Computed values

According to transition-state theory on r²SCAN+rVV10, WCl5 adsorbed on a full inhibitor layer of acetic acid (bound by AcOH + OH* → C2H3O2* + H2O; 3.4 per nm²) on OH-terminated amorphous SiO₂ (4.1 OH nm⁻²) (1.45 nm² cell, gas at 10 Pa) (remark: not checked against measurements; one patch of a glass that a learned potential made; the slab has a lower form; with estimated vibrations) has a log10 of the equilibrium fractional coverage by the intact molecule at 400 °C, ignoring reactions of -4.0.
At the transition-state theory on optB88-vdW//r²SCAN+rVV10 level, H2O adsorbed on a full inhibitor layer of hexafluoroacetylacetone (enol) (bound by Hhfac + NH2* → C5HO2F6* + NH3; 1.7 per nm²) on amorphous Si₃N₄ surface with 4.3 NH₂ nm⁻² and 4.3 NH nm⁻² (1.16 nm² cell, gas at 10 Pa) (remark: r2SCAN+rVV10 missed its lab check on layers' densities and losses; one patch of a glass that a learned potential made; the slab has a lower form) shows a log10 of the equilibrium fractional coverage by the intact molecule at 250 °C, ignoring reactions of -8.2.
At the transition-state theory on r²SCAN+rVV10 level, MoO2Cl2 adsorbed on clean (100) surface of TiN (1.16 nm² cell, gas at 10 Pa) (remark: not checked against measurements) shows a log10 of the equilibrium fractional coverage by the intact molecule at 250 °C, ignoring reactions of 0.0.
At the transition-state theory on optB88-vdW//r²SCAN+rVV10 level, (dimethylamino)dimethyl(octyl)silane adsorbed on bare W(110) surface (1.48 nm² cell, gas at 10 Pa) (remark: not checked against measurements; crowded by its periodic images) shows a log10 of the equilibrium fractional coverage by the intact molecule at 250 °C, ignoring reactions of 0.0.
According to transition-state theory on rev-vdW-DF2//r²SCAN+rVV10, TiCl4 adsorbed on a full inhibitor layer of aniline (bound by aniline → C6H6N* + ½ H2; 1.9 per nm²), less one molecule per cell, on bare Ru(0001) surface (1.57 nm² cell, gas at 10 Pa) (remark: not checked against measurements; with estimated vibrations) has a log10 of the equilibrium fractional coverage by the intact molecule at 250 °C, ignoring reactions of 0.0.
According to transition-state theory on optB88-vdW//r²SCAN+rVV10, Mo(CO)6 adsorbed on a full inhibitor layer of trichloro(propyl)silane (bound by Si(nPr)Cl3 + H* → SiC3H7Cl2* + HCl; 2.7 per nm²) on OH-terminated amorphous Al₂O₃ (7.2 OH nm⁻²) (1.11 nm² cell, gas at 10 Pa) (remark: not checked against measurements; one patch of a glass that a learned potential made; the slab has a lower form; with estimated vibrations) has a log10 of the equilibrium fractional coverage by the intact molecule at 250 °C, ignoring reactions of -4.1.